La2FeAuC (P4/mmm) / r2SCAN / σ_abs/V for a small spherical nanoparticle in water at λ = 400–700 nm 23 μm²/μm³ / σ_abs/V for a small spherical nanoparticle in water at λ = 700–1350 nm 6.8 μm²/μm³
MgRuPtGa (Pmmm) / r2SCAN / σ_abs/V for a small spherical nanoparticle in water at λ = 400–700 nm 15 μm²/μm³ / σ_abs/V for a small spherical nanoparticle in water at λ = 700–1350 nm 6.7 μm²/μm³
SrAgZn3 (Cmcm) / r2SCAN / σ_abs/V for a small spherical nanoparticle in water at λ = 400–700 nm 24 μm²/μm³ / σ_abs/V for a small spherical nanoparticle in water at λ = 700–1350 nm 3.1 μm²/μm³
TmNiC2 (Amm2) / r2SCAN / σ_abs/V for a small spherical nanoparticle in water at λ = 400–700 nm 16 μm²/μm³ / σ_abs/V for a small spherical nanoparticle in water at λ = 700–1350 nm 7.4 μm²/μm³
BaGa2Si2 (Pnma) / r2SCAN / σ_abs/V for a small spherical nanoparticle in water at λ = 400–700 nm 7.4 μm²/μm³ / σ_abs/V for a small spherical nanoparticle in water at λ = 700–1350 nm 2.4 μm²/μm³
1T-manganese diselenide / r2SCAN+rVV10 / σ_abs/V for a small spherical nanoparticle in water at λ = 400–700 nm 16 μm²/μm³ / σ_abs/V for a small spherical nanoparticle in water at λ = 700–1350 nm 6.4 μm²/μm³
Ag4InGa2 (Cmmm) / r2SCAN / σ_abs/V for a small spherical nanoparticle in water at λ = 400–700 nm 12 μm²/μm³ / σ_abs/V for a small spherical nanoparticle in water at λ = 700–1350 nm 2.9 μm²/μm³
Co2Ni (I41/amd) / r2SCAN / σ_abs/V for a small spherical nanoparticle in water at λ = 400–700 nm 13 μm²/μm³ / σ_abs/V for a small spherical nanoparticle in water at λ = 700–1350 nm 3.6 μm²/μm³